DFT results

At the ωB97M-V/SMD//B3LYP-D4 level, the second transition state in the aqueous cleavage of the Sc-O bond of ScCl2(H2O)-OSc(OH)2(H2O) (a cluster model of Sc2O3) by H2O2 (keeping its O-O bond) (3 further explicit waters, etchant at 1 mol/L, a path on which the metal first binds the new group; at this point: H transfer) shows a Wiberg bond index of the Sc–O bond to the leaving group of 0.52, an IAO net charge q(Sc) of the central atom of 1.15 e and an IAO atomic charge on the departing O atom of -0.81 e.